Simulation summary

| Formula | Space group | Functional | Result | observed |
|---|---|---|---|---|
| monoclinic ordered In₀.₂₅Ga₀.₂₅Al₀.₅N | Cm, #8 | DFT (PBE) | calculated density 5.037 g/cm3; ⟨d_NN⟩ 1.938 Å; lattice constant a 10.78 Å; cell length b 3.242 Å; cell parameter along the c axis 5.644 Å; conventional-cell β 100.1 ° | - |
| trigonal TiHf₂C₂N | P3̄m1, #164 | DFT (PBEsol) | calculated density 10.92 g/cm3; ⟨d_NN⟩ 2.226 Å; lattice constant a 3.173 Å; cell parameter along the c axis 7.722 Å; avg. NN distance at the Ti site (6 neighbors) 2.208 Å | - |
| rhombohedral ordered K₀.₅Li₀.₅TaO₃ | R3m, #160 | DFT (r2SCAN) | calculated density 5.442 g/cm3; ⟨d_NN⟩ 1.925 Å; lattice constant a 5.711 Å; avg. NN distance at the Ta site (3 neighbors) 1.819 Å | - |
| Pb2GeSn | P3m1 | DFT (PBE) | calculated density 7.105 g/cm3; ⟨d_NN⟩ 2.809 Å | - |
| tetragonal NbScSr₃O₇ | I4mm, #107 | DFT (PBEsol) | calculated density 5.078 g/cm3; ⟨d_NN⟩ 2.107 Å; lattice constant a 4.008 Å; cell parameter along the c axis 20.88 Å; avg. NN distance at the Sc site (5 neighbors) 2.020 Å | - |
| tetragonal Ti₂SnPb₃O₉ | P4mm, #99 | DFT (PBEsol) | calculated density 8.440 g/cm3; ⟨d_NN⟩ 2.048 Å; lattice constant a 3.944 Å; cell parameter along the c axis 12.40 Å; avg. NN distance at the Sn site (5 neighbors) 2.013 Å | - |
| cubic ordered Ca₀.₅Sr₀.₅TiO₃ | Fm3̄m, #225 | DFT (PBEsol) | calculated density 4.583 g/cm3; ⟨d_NN⟩ 2.094 Å; lattice constant a 7.736 Å; avg. NN distance at the Ca site (12 neighbors) 2.735 Å | - |
| hexagonal CdAg₂ | P6₃/mmc, #194 | DFT (PBEsol) | calculated density 9.687 g/cm3; ⟨d_NN⟩ 2.827 Å; lattice constant a 5.488 Å; cell parameter along the c axis 17.25 Å; mean first-shell distance ⟨R⟩ for the Ag site 2.838 Å | - |
| cubic SnNF | F4̄3m, #216 | DFT (PBEsol) | calculated density 7.053 g/cm3; ⟨d_NN⟩ 2.264 Å; lattice constant a 5.228 Å; avg. NN distance at the Sn site (8 neighbors) 2.264 Å | - |
| monoclinic Cu₂RhPt | C2/m, #12 | DFT (PBEsol) | calculated density 13.56 g/cm3; ⟨d_NN⟩ 2.609 Å; lattice constant a 8.597 Å; cell length b 2.662 Å; cell parameter along the c axis 4.624 Å; conventional-cell β 100.2 ° | - |
| tetragonal GeBi₂Te₄ | I4̄m2, #119 | DFT (PBE) | calculated density 6.977 g/cm3; ⟨d_NN⟩ 3.057 Å; lattice constant a 6.232 Å; cell parameter along the c axis 12.27 Å; avg. NN distance at the Bi site (6 neighbors) 3.128 Å | GeBi2Te4 (trigonal, R-3m): density = 7.512 g/cm³ (calculated from X-ray cell) |
| KAuF4 | I4/mcm | DFT (PBE) | calculated density 4.642 g/cm3; ⟨d_NN⟩ 2.097 Å; lattice constant a 6.228 Å; cell parameter along the c axis 11.51 Å; avg. NN distance at the K site (8 neighbors) 2.785 Å | density = 5.07 g/cm³ (KBrF4 type, powder, X-ray density), a = 5.99, c = 11.38 Å (KBrF4 type, X-ray powder diffraction) |
| CuBiS2 | R3m | DFT (PBEsol) | calculated density 6.196 g/cm3; ⟨d_NN⟩ 2.387 Å; lattice constant a 3.828 Å; cell parameter along the c axis 21.33 Å; mean first-shell distance ⟨R⟩ for the S site 2.256 Å | CuBiS2 (emplectite, Pnma): density = 6.393 g/cm³ (calculated from cell, X-ray) |
| Fe2Ni | P-3m1 | DFT (PBEsol) | calculated density 8.592 g/cm3; ⟨d_NN⟩ 2.481 Å; lattice constant a 2.482 Å; cell parameter along the c axis 6.174 Å; d_min(Ni–any atom) 2.481 Å | - |
| tetragonal ordered In₀.₇₅Ga₀.₂₅S | I4̄2m, #121 | DFT (PBEsol) | calculated density 4.846 g/cm3; ⟨d_NN⟩ 2.541 Å; lattice constant a 7.673 Å; cell parameter along the c axis 6.315 Å; avg. NN distance at the S site (2 neighbors) 2.395 Å | - |
| trigonal ordered Ti₀.₅Hf₀.₅S₂ | P3̄m1, #164 | PBE+D3(BJ) | calculated density 4.944 g/cm3; ⟨d_NN⟩ 2.477 Å; lattice constant a 3.491 Å; cell parameter along the c axis 11.28 Å; avg. NN distance at the Hf site (6 neighbors) 2.514 Å | - |
| monoclinic TiWO₄ | P2₁/c, #14 | DFT (PBE) | calculated density 7.336 g/cm3; ⟨d_NN⟩ 1.990 Å; lattice constant a 5.616 Å; cell length b 4.799 Å; cell parameter along the c axis 5.631 Å; conventional-cell β 118.1 ° | - |
| orthorhombic Zn₂SnO₃ | Imm2, #44 | DFT (PBE) | calculated density 5.681 g/cm3; ⟨d_NN⟩ 2.059 Å; lattice constant a 3.358 Å; cell length b 10.62 Å; cell parameter along the c axis 4.875 Å; avg. NN distance at the Sn site (4 neighbors) 2.343 Å | - |
| trigonal Ta₂ZrN₃ | P3̄m1, #164 | DFT (PBEsol) | calculated density 12.59 g/cm3; ⟨d_NN⟩ 2.199 Å; lattice constant a 3.139 Å; cell parameter along the c axis 7.655 Å; avg. NN distance at the Ta site (6 neighbors) 2.190 Å | - |
| orthorhombic ordered Ba₀.₅Sr₀.₅ZrO₃ | Pmm2, #25 | DFT (PBE) | calculated density 5.612 g/cm3; ⟨d_NN⟩ 2.242 Å; lattice constant a 4.204 Å; cell length b 8.405 Å; cell parameter along the c axis 4.215 Å; avg. NN distance at the Sr site (4 neighbors) 2.791 Å | - |
| trigonal TaSi₅C₃Ge₃ | P3m1, #156 | rev-vdW-DF2 | calculated density 5.316 g/cm3; ⟨d_NN⟩ 2.156 Å; lattice constant a 3.003 Å; cell parameter along the c axis 23.01 Å; avg. NN distance at the Ta site (10 neighbors) 2.898 Å | - |
| La2PtO4 | I4/mmm | DFT (PBEsol) | calculated density 8.610 g/cm3; ⟨d_NN⟩ 2.076 Å; lattice constant a 3.904 Å; cell parameter along the c axis 13.59 Å; avg. NN distance at the Pt site (4 neighbors) 1.952 Å | - |
| L11 PtCo | - | DFT (PBEsol) | calculated density 16.13 g/cm3; ⟨d_NN⟩ 2.623 Å; lattice constant a 2.666 Å; cell parameter along the c axis 12.74 Å; d_min(Pt–any atom) 2.623 Å | PtCo (phase not stated): density = 15.74 g/cm³ (annealed, partially ordered) |
| Ge3Sn | P-6m2 | DFT (PBE) | calculated density 5.190 g/cm3; ⟨d_NN⟩ 2.542 Å; lattice constant a 4.225 Å; cell parameter along the c axis 13.94 Å; avg. NN distance at the Sn site (4 neighbors) 2.689 Å | - |